r2SCAN+U run on Fr2CrH4F10 in P21/c finished: μ_0M_s = 0.090 T
r2SCAN meta-GGA run on B2 FeRh in Pm-3m finished: μ_0M_s = 1.92 T, spin polarization at the Fermi level = -82 %; vs experiment: saturation moment per atom = 1.85 μB (CsCl-type, polycrystal, 52.0 at.% Rh; high-temperature ferromagnetic phase, extrapolated to 0 K, magnetization)
r2SCAN+rVV10 run on orthorhombic BaLaMnSe3 in Cmcm finished: μ_0M_s = 0.28 T, spin polarization at the Fermi level = -85 %
r2SCAN meta-GGA run on tetragonal MnPt6Zn in P4/mmm finished: μ_0M_s = 0.43 T, spin polarization at the Fermi level = 13 %
r2SCAN meta-GGA run on CaZrNi10 in Pmmm finished: μ_0M_s = 0.29 T, spin polarization at the Fermi level = -48 %
r2SCAN meta-GGA run on tetragonal Cu15Ti2V3S20 in P-42m finished: μ_0M_s = 0.017 T, spin polarization at the Fermi level = -40 %
r2SCAN meta-GGA run on orthorhombic Hf3MnB7 in Cmcm finished: μ_0M_s = 0.18 T, spin polarization at the Fermi level = 20 %
r2SCAN+U+rVV10 run on Cr(NH3)4(OH)Cl2·2H2O in P-1 finished: μ_0M_s = 0.15 T
r2SCAN meta-GGA run on tetragonal MnNi5Zn4 in P4/mmm finished: μ_0M_s = 0.55 T, spin polarization at the Fermi level = 1 %
r2SCAN+rVV10 run on monoclinic Ba4Pt in P2/m finished: μ_0M_s = 0.019 T, spin polarization at the Fermi level = 11 %
r2SCAN meta-GGA run on cubic UNpMnFe in F-43m finished: μ_0M_s = 0.003 T, spin polarization at the Fermi level = 94 %
r2SCAN meta-GGA run on tetragonal Ni2Pt3Au in P4/mmm finished: μ_0M_s = 0.40 T, spin polarization at the Fermi level = -60 %